MgO (Fm-3m), C on O's site, charge 0, spin 1, about D3d symmetry, nucleus: Mg with 5 O at 2.04 to 2.14 Å and 1 C at 2.18 Å, 2.18 Å from the atom with the most spin, mean of 6 alike | DD-PBE0 on HSE06 geometries (remark: the isotropic part lacks core polarization) | isotropic ²⁵Mg hyperfine coupling a -4.20 MHz | axial ²⁵Mg hyperfine coupling b (A∥ = a + 2b) -1.02 MHz